Compound, Space group, Case, Theory, Remark, Theoretical bandgap [eV]
TeSeO4, "P-1, #2", -, B1WC, -, 3.80
InZr3N, "Pm-3m, #221", "ε_[001] = -1%, uniaxial", r2SCAN meta-GGA, -, 0.00
BNH5Br, "Cmc21, #36", -, HLE17, -, 6.60
Li2Al2SeS3, Fmm2, P1 order with 67% unlike pairs, DFT (PBEsol), doubtful: it relaxed to a cell whose proportions differ from the given one's by over 8%, 2.56
NaBaHgBi, F-43m, +1.5% biaxial strain in the (111) plane, GW (G₀W₀@r2SCAN), -, 1.19
ordered GaAs0.4Sb0.6, "I-4m2, #119", "uniaxial [110] strain of +2.4%, laterally clamped", GW (G₀W₀@r2SCAN), -, 0.72
NiCeSi, "P63/mmc, #194", constrained to the CeNiGe lattice, HSE06 hybrid DFT, -, 0.47
ordered Sb2S0.5Se2.5, "C2/m, #12", -3.6% (001) biaxial strain, HSE06 hybrid DFT, -, 0.00
PbSrSCl2, "P2/m, #10", -, HSE06 hybrid DFT, -, 3.00
ordered Au3In0.5Al0.5, "P4/mmm, #123", -, HSE06 hybrid DFT, -, 0.00
Sn4CuAg2Co, "P3m1, #156", -, HSE06 hybrid DFT, -, 0.00
Pt2NiSn, P4/mmm, -, r2SCAN meta-GGA, -, 0.00
Al2Mg2Se3Te2, "P-3m1, #164", -, r2SCAN+D3(BJ), -, 2.24
C6H10Cl4N4Sn, "P-1, #2", -, rVV10, -, 1.62
SnZnRb2Te4, "I-42m, #121", -, M11, -, 5.46
Al5Pt4Ir, "P4/mmm, #123", -, r2SCAN+rVV10, -, 0.00